With LDA, we obtain for a neutral C vacancy (site 1 of 2) in Zr4VC2N3 [Imm2] (30-atom cell) a density of electronic states g(E) within roughly 0.4 eV on either side of the Fermi level of 0.372 states/eV per atom.

Calculations on the neutral Ir self-interstitial in Y₃IrPdAgIn₃ [P3, No. 143] (pure-element reservoirs, 27-atom supercell) with HSE06 (remark: doubtful: it includes the strain energy of another functional's geometry) yield a formation energy E_f of 1.4 eV.

Calculations on a (100) slab of AlB₂P₂As [C2, No. 5] (film 15.4 angstroms in thickness) with r²SCAN yield an ionization potential of 5.1 eV.

Calculations on a Pb-on-In substitution (site 2 of 3) in In₃Al₅P₆As₂ [Pm, No. 6] (1 out of 6) with LDA (remark: doubtful: it includes the strain energy of another functional's geometry) yield a substitution energy E_sub of 1.6 eV.

Calculations on a (110) slab of Zr₃CAs [Cmcm, No. 63] (film 6.6 angstroms in thickness) with HISS yield a density of electronic states g(E) within roughly 0.2 eV on either side of the Fermi level of 0.440 states/eV per atom.

With GGA-PBEsol, we obtain for a (001) slab of Sc₂MoO₆ [P4₂/mnm, No. 136] (film 18.5 angstroms in thickness) an ionization potential of 4.5 eV.

Calculations on Ti₃TaAl₈ [Amm2, No. 38] with vdW-DF yield a density of electronic states g(E) within roughly 0.4 eV on either side of the Fermi level of 0.439 states/eV per atom.

With r²SCAN, we obtain for a (110) slab of Nb₄Mo₃Cr [P4/mmm, No. 123] (film 9.0 angstroms in thickness) a computed band gap of 0.0 eV.

Calculations on a (001) film of TaSn (about 11 Å thick, with Pb for the outermost Sn) with rev-vdW-DF2 yield a computed band gap of 0.0 eV.

Calculations on an Al-on-Mg substitution in magnesium sesquicarbide [C2/m, No. 12] (1 out of 24) with GGA-PBEsol yield a substitution energy E_sub of 1.5 eV.

With GGA-PBEsol, we obtain for Co2AlGe [Fm-3m] a density of electronic states g(E) within roughly 0.4 eV on either side of the Fermi level of 0.497 states/eV per atom, a spin polarization near the Fermi level of 16.69 % and a maximum site-projected spin moment of 0.629 μB.

Calculations on Sc₃Cu₂Ga₃ [Cmcm, No. 63] with LDA yield a density of electronic states g(E) within roughly 0.4 eV on either side of the Fermi level of 0.689 states/eV per atom.

Calculations on the (11-20) surface of Ba2PI [R-3m] (9.4 Å film) with r²SCAN yield a computed band gap of 1.6 eV.

Calculations on the (010) surface of U2CrN3 [Immm] (5.5 Å film) with LDA yield a density of electronic states g(E) within roughly 0.2 eV on either side of the Fermi level of 1.396 states/eV per atom, a spin polarization near the Fermi level of 36.76 % and a maximum site-projected spin moment of 2.259 μB.

Calculations on neutral F at an interstitial site in Mg₃Zn₅S₅Se₃ [P3m1, No. 156] (48-atom supercell) with r2SCAN+D3(BJ) (remark: doubtful: the moment doesn't fit the electron count, so bands are partly filled on this k-mesh) yield a computed largest spacing between adjacent energy levels near the Fermi level of 2.420 eV and a computed occupied-unoccupied gap of 0.000 eV.

Calculations on Nb₂Rh₃Zn [P4/mmm, No. 123] with SevenNet-l3i5 (machine-learned potential) yield a volume of 16 Å³ per atom.

Calculations on a Mo-on-Sn substitution in chalcopyrite zinc tin arsenide (1 out of 8) with PBEsol+DMFT yield a maximum dynamically screened moment of a d shell in the paramagnetic state of 1.798 μB and a maximum equal-time d-shell moment of 2.361 μB.

With PET-OMat-S (machine-learned potential), we obtain for VAu [P2₁/m, No. 11] (remark: without LO-TO splitting) a highest-frequency Γ mode without LO–TO splitting of 265 1/cm.

Calculations on a (112̄0) slab of potassium tantalum oxide [R3̄, No. 148] (film 10.9 angstroms in thickness) with vdW-DF-C09 (remark: doubtful: it includes the strain energy of another functional's geometry) yield a surface energy of 0.8 J m⁻².

With mBEEF, we obtain for HfTi2TaN4 [Pmm2] a density of electronic states g(E) within roughly 0.4 eV on either side of the Fermi level of 0.400 states/eV per atom.

With PET-OMat-S (machine-learned potential), we obtain for an Ir-on-As substitution in enargite Cu₃AsS₄ (1 out of 4) a substitution energy E_sub of 0.4 eV.

Calculations on a Li-on-Cu substitution in ScCu₄Sn [F4̄3m, No. 216] (1 out of 16) with r²SCAN yield a substitution energy E_sub of -0.1 eV.

With r²SCAN, we obtain for a neutral Ge-on-Mo antisite defect in WMoGeSi₃ [P4mm, No. 99] (24-atom supercell) a mean outward NN displacement Δr around the defect of 0.062 Å and a greatest distance moved by any host atom of 0.096 Å.

Calculations on a (101̄0) slab of ScIrGa [P6̄2m, No. 189] (film 12.1 angstroms in thickness) with TASK yield a density of electronic states g(E) within roughly 0.2 eV on either side of the Fermi level of 0.607 states/eV per atom.

Calculations on SrY₂Te₄ [P2/m, No. 10] with r²SCAN yield an a of 7.578 Å, a b of 4.464 Å and a c-axis lattice parameter of 8.067 Å.

Calculations on a P-on-N substitution (next to 3 Ta and 3 Ti) in Ti₂TaW₂N₅ [P3m1, No. 156] (1 out of 20) with HSE06 yield a substitution energy E_sub of 3.3 eV.

With HSE06, we obtain for neutral Xe at an interstitial site in Mg₂TiGa [P4/mmm, No. 123] (32-atom supercell) a density of electronic states g(E) within roughly 0.4 eV on either side of the Fermi level of 0.416 states/eV per atom.

Calculations on a vanadium-on-Pt substitution in L10 NiPt (1 out of 16) with r2SCAN+rVV10 (remark: doubtful) yield a density of electronic states g(E) within roughly 0.4 eV on either side of the Fermi level of 1.012 states/eV per atom, a spin polarization near the Fermi level of -57.56 %, a total spin moment per cell of 16.52 μB and a maximum site-projected spin moment of 1.528 μB.

With r²SCAN, we obtain for a neutral N vacancy in Ti3ZnCN [P-3m1] (48-atom cell) a density of electronic states g(E) within roughly 0.4 eV on either side of the Fermi level of 0.473 states/eV per atom.

Calculations on Bi substituting for Se (site 2 of 5) in Hf4S3Se5 [Pm] (1 in 10) with rev-vdW-DF2 (remark: doubtful) yield a total spin moment per cell of 0.109 μB and a maximum site-projected spin moment of 0.028 μB.

With GGA-PBEsol, we obtain for La₆GeSe₅ [C2/m, No. 12] (remark: without LO-TO splitting) a highest-frequency Γ mode without LO–TO splitting of 181 1/cm.

With HSE06, we obtain for the neutral Mg self-interstitial in Mg₆NiO₈ [Fm3̄m, No. 225] (pure-element reservoirs, 30-atom supercell) (remark: doubtful: it includes the strain energy of another functional's geometry) a formation energy E_f of -5.4 eV.